Calculated properties

1. monoclinic AcNi₂Ge₂ (No. 15): r²SCAN density 8.70 g/cc, signed distance to the hull of all other phases (positive above) -15 meV per atom, cohesion energy 4.75 eV atom⁻¹, density of states at the Fermi level 0.60 per eV per atom
2. monoclinic Ba₂TiOF₆ (No. 9): r²SCAN density 4.89 g/cc, signed distance to the hull of all other phases (positive above) 7 meV per atom, cohesion energy 5.67 eV atom⁻¹
3. CsBeSbSe3 (P21/c): r2SCAN+rVV10 density 4.50 g/cc, signed distance to the hull of all other phases (positive above) 33 meV per atom, cohesion energy 3.44 eV atom⁻¹
4. monoclinic germanium ditelluride (No. 14): rev-vdW-DF2 density 5.72 g/cc, signed distance to the hull of all other phases (positive above) 91 meV per atom, density of states at the Fermi level 0.21 per eV per atom
5. Rb3Au4 (Cmcm): PBEsol density 8.18 g/cc, signed distance to the hull of all other phases (positive above) 18 meV per atom, density of states at the Fermi level 0.25 per eV per atom
6. SmPdGa3 (I-4m2): r²SCAN density 8.32 g/cc, signed distance to the hull of all other phases (positive above) 30 meV per atom, density of states at the Fermi level 0.35 per eV per atom
7. monoclinic MgZn₂S₃ (No. 9): r²SCAN density 3.38 g/cc, signed distance to the hull of all other phases (positive above) 19 meV per atom, cohesion energy 3.43 eV atom⁻¹
8. monoclinic thallium arsenic selenide (No. 8): r2SCAN+rVV10 density 7.14 g/cc, signed distance to the hull of all other phases (positive above) 265 meV per atom, cohesion energy 2.71 eV atom⁻¹, density of states at the Fermi level 0.02 per eV per atom; vs experimental value: Tl3AsSe3 (R3m): density 7.7 g/cm³
9. chalcopyrite zinc tin diarsenide: rev-vdW-DF2 density 5.38 g/cc, signed distance to the hull of all other phases (positive above) -58 meV per atom, density of states at the Fermi level 0.00 per eV per atom; vs experimental value: density 5.53 g/cm³ (chalcopyrite, pycnometric)
10. rhombohedral aluminium monoxycarbide (No. 166): r²SCAN density 3.44 g/cc, signed distance to the hull of all other phases (positive above) 85 meV per atom, cohesion energy 5.83 eV atom⁻¹; vs experimental value: Al2CO (wurtzite type, P63mc): density 3.09 g/cm³ (X-ray density, x-ray diffraction)
11. tetragonal LaZnSbO (No. 129): r²SCAN density 6.59 g/cc, signed distance to the hull of all other phases (positive above) -71 meV per atom
12. tetragonal strontium nickel molybdate (No. 87): r²SCAN density 5.84 g/cc, signed distance to the hull of all other phases (positive above) -28 meV per atom, cohesion energy 5.61 eV atom⁻¹